Calculated properties

cubic TiIr3(100) on tetragonal Cu2CdSiTe4(001) by r²SCAN+rVV10 -> shortest nearest-neighbor distance across the interface 2.57 Å, interfacial dipole energy 0.16 eV
cubic BaMoO3(100) on cubic C(100) by r²SCAN+rVV10 -> shortest nearest-neighbor distance across the interface 1.90 Å